r2SCAN run on zinc-blende ZnS in F-43m, Cl on S's site next to interstitial H, charge 0, C2v symmetry, atom: the defect's H, with 2 Zn as neighbours finished: bond angle Zn-H-Zn = 155 degrees